Computed values

## Al10As2Sb5P3 (space group Pm)
GGA-PBE results
remark: doubtful: it includes the strain energy of another functional's geometry
energy of mixing from Al5AsSb4 and Al5AsP4 in the R3m structure: 34.45 meV/atom